compound & symmetry & functional & remark & result \\
\hline
Ag3IrBr8 & R-3m & r2SCAN+rVV10 & - & optical dielectric constant (real part, 633 nm) 2.9; imaginary dielectric function ε$_{2}$(633 nm) 1.5 \\
Y$_{4}$Bi$_{2}$AsP & P2/m, #10 & r2SCAN+rVV10 & - & shear modulus of elasticity 45.6 GPa; Young modulus 113 GPa; Poisson's coefficient ν 0.24; density ρ 6.74 g/cc; bulk modulus (K) 72.8 GPa; elastic anisotropy index Aᵁ 0.83 \\
EuInGe2O7 & C2 & r2SCAN shifted to the HSE06 gap & - & refractive index at 589 nm at 15° to the c axis 1.75; n$_{b}$(589 nm) 1.80; index of refraction at 26° to the a-axis for a wavelength of 589 nm 1.81 \\
Pt$_{2}$RhIn & I$\bar{4}$m2, #119 & r²SCAN & - & magnetisation μ$_{0M}$ 0.18 T; spin polarization ratio at the Fermi level -39 % \\
TlPbI$_{2}$Cl & Cmcm, #63 & r2SCAN + spin-orbit coupling & - & valence-band spin splitting 0.00 meV; valence-band spin-splitting strength α$_{v}$ 0.00 eV Å; spin splitting Δ$_{CB}$ 0.00 meV; CB spin-splitting coefficient α 0.00 eV Å \\
Ca3Mg5 & Cmmm & r²SCAN & metallic, and in good metals electrons carry most of the heat & Pugh's ratio B/G 1.82; speed of sound (longitudinal) 5.33 km s⁻¹; transverse elastic wave velocity v$_{t}$ 3.00 km s⁻¹; average elastic wave velocity v$_{m}$ 3.34 km s⁻¹; Debye temperature θ$_{D}$ 323 K; κ$_{min}$ 0.67 W m⁻¹ K⁻¹ \\
LaPt$_{3}$Al$_{2}$ & Cmcm, #63 & r²SCAN & - & imaginary part of the interband dielectric function at 3 eV 14; imaginary part of the interband dielectric function at 5 eV 6.9 \\
LuPt$_{2}$Cu$_{3}$ & R3m, #160 & r²SCAN & - & volume-specific absorption cross-section σ$_{abs}$/V of a small sphere in H₂O (400–700 nm) 18 μm²/μm³; volume-specific absorption cross-section σ$_{abs}$/V of a small sphere in H₂O (700–1350 nm) 3.8 μm²/μm³ \\